tetragonal Cu3 S4 V1 (No. 121), Vac_Cu^0 (site 1 of 2), 32 atoms per supercell, pure elements as reference
functional: revTPSS
remark: doubtful: it includes the strain energy of another functional's geometry
formation energy: 0.46 eV

Al7As4Sb3 (Cm), neutral Sb-on-As antisite (site 1 of 4), 28-atom cell, from the pure elements
functional: PET-OMAD-S (machine-learned potential)
formation energy: 0.63 eV

tetragonal Ag1 Pd5 Y2 (No. 139), Y_Pd^0 (next to 8 Pd and 4 Y), 32 atoms per supercell, pure elements as reference
functional: r2SCAN+SOC
remark: doubtful: it includes the strain energy of another functional's geometry
formation energy: 1.64 eV

trigonal Hg1 Mg1 Te4 Zn2 (No. 156), V_Te^0 (next to 3 Hg and 1 Zn), 32 atoms per supercell, pure elements as reference
functional: DFT (r2SCAN)
formation energy: 1.91 eV